DFT results

At the DFT-r2SCAN level, an O atom (bonded to 1 In and 2 Zn; 2.95 Å from the defect) at an O vacancy (charge +2; the missing O was bonded to 1 Ga and 2 Zn; nearest metals Ga at 2.5 Å, Zn at 2.8 Å, Zn at 2.9 Å, In at 3.0 Å and Ga at 3.7 Å) in InGaZnO₄ (amorphous, low density, 4.75 g/cm³) (remark: not checked against measurements; a learned potential made the glass; without the cell's charged background, about 0.2 eV higher per unit of positive charge; with the core hole its sign may differ) shows an initial-state O 1s core-level binding energy shift relative to the O average in the defect-free film of -0.11 eV and a ΔEB(O 1s, initial state) with respect to the same site in the defect-free cell of 0.43 eV.